{"compound": "Ba4FeBi3O12", "space_group": "Im-3m", "method": "optPBE-vdW", "largest atomic spin magnetic moment [μB]": 3.448}